DFT results

δ-ZnCl2(100) surface, reaction Zn(PEt3)* + 2 Cl* → Zn vacancy + ZnCl2(PEt3)(g) at a top Zn atom (originally bonded to 4 Cl), 1.82 nm² supercell | RPBE//r²SCAN+rVV10 (remark: not checked against measurements) | desorption energy of the volatile etch product: 0.51 eV
Zr at the Rh(111)/α-Al2O3(0001) coincidence interface with Al-terminated α-Al2O3, one impurity atom per 0.75 nm², near-coincidence match of 3:1 surface cells, in-plane rotation 30°, misfit accommodated by straining Al2O3 -2.2% and -2.2% | GGA-PBEsol (remark: not checked against measurements; an idealized interface, with no sites tried inside the Al2O3; the cell's two interfaces act on each other across the thin layer; a lower structure may exist; a lower, rearranged form isn't counted) | ΔE_seg for the most stable segregation site, bulk Rh substitutional reference (negative = attractive): -0.36 eV
elementary step Si2H6* + Cl* → SiH3SiH2* + HCl* on Si/Ti-terminated Ti5Si3(0001) | optB88-vdW//rev-vdW-DF2 (remark: the same calculation in rev-vdW-DF2 missed its lab check; the program warned about an electronic state; a much lower path may exist) | activation energy relative to the separately adsorbed reactants: 3.25 eV
tungsten carbide (WC) [P-6m2], one P atom captured by the W monovacancy, P with 3 C and 1 W neighbors | r²SCAN | ħω_min of the three P normal modes (frozen host): 26 meV | ħω_2 of P in the frozen host (ω1 ≤ ω2 ≤ ω3): 26 meV | highest of the three localised-mode energies of phosphorus (frozen host): 45 meV
hydroxylated (101) face of α-cristobalite SiO2 with 4.9 OH nm⁻² present as single silanols, band of the Ta-O stretch of OH bonded to Ta (the lower in wavenumber of 2 such; one mode per cell) at the reacting site before the step Ta-O-H* + HfCl4 → Ta-O-HfCl3* + HCl (earlier: TaCl5 binds at O-H and loses Cl as HCl, then H2O replaces the grafted group's Cl with OH, releasing HCl (four times)), 1.6 nm² surface cell | rev-vdW-DF2 | mean length of the bonds involved in the stretch: 1.998 Å
amorphous In-Ga-Zn oxide (In:Ga:Zn = 3:1:1), Zn atom (bonded to 5 O at 1.95 to 2.34 Å), defect-free, quenched sample 6 | r²SCAN with semicore states (remark: such values missed their lab check; a learned potential made the glass) | electric quadrupole interaction constant C_Q(⁶⁷Zn): 22.9 MHz
4H-SiC/SiO2 heterostructure formed on the polar faces, C vacancy (charge -2; 1.3 Å into the 4H-SiC from the interface at the Si face (0001) of 4H-SiC; nearest its centre are Si at 1.1 Å, Si at 1.9 Å and Si at 1.9 Å) in a stack | PBEsol on HSE06 geometries (remark: atoms' shifts narrowly missed their lab check; one small model of the interface) | initial-state Si 2p binding energy shift due to the defect, for a single atom 1.1 Å from the defect centre: -1.17 eV | mean initial-state Si 2p core-electron binding energy shift (ΔCEBE) induced by the defect on 2 atoms lying 1.9 Å from its centre: -1.47 eV | initial-state Si 2p binding energy shift due to the defect, for a single atom 2.0 Å from the defect centre: -1.66 eV | initial-state O 1s binding energy shift due to the defect, for a single atom 2.6 Å from the defect centre: -1.61 eV | defect-induced C 1s XPS binding energy shift in the initial-state approximation for the one atom of the lower-valued of 2 types located 3.0 Å from the center of the defect: -1.18 eV | change in C 1s binding energy on introducing the defect (initial-state model, 2-atom average for the higher-valued of 2 kinds of site 3.0 Å from the defect centre): -0.66 eV
fragmentation of adsorbed CH3NCH into CH3N and CH adspecies on Al-terminated Ni2Al3(10-11) | optB88-vdW//rev-vdW-DF2 (remark: not checked against measurements) | energy change of the surface reaction, each species adsorbed on its own: -1.15 eV